First-principles data

| Compound | Case | Method | Remark | Zr 3d5/2 binding energy shift relative to the substrate peak [eV] | Initial-state contribution to the substrate-referenced zirconium 3d5/2 binding-energy shift [eV] | Relaxation contribution to the Zr 3d5/2 chemical shift with respect to the substrate peak [eV] |
|---|---|---|---|---|---|---|
| bare m-ZrO₂(001) surface | surface Zr atom (bonded to 6 O, and to O of the adsorbate; 1.1 Å below the adsorbate-free surface's top heavy atom) beside reacted acetylacetone (enol) (split into C5H7O2 (on Zr) and H (on O)), surface coverage 0.93 nm⁻² | r2SCAN ΔSCF on r2SCAN+rVV10 geometries | its lab check passed, but had no case like this; the surface is metastable, as it has a lower form; other products may be lower; less sure for a transition metal in a compound | -0.05 | -0.14 | 0.09 |